BaInCrF6 (P3m1) | r²SCAN+U shifted to the HSE06 gap | n_o(589 nm): 1.80 | refractive index n in the crystallographic c direction at λ = 589 nm: 1.78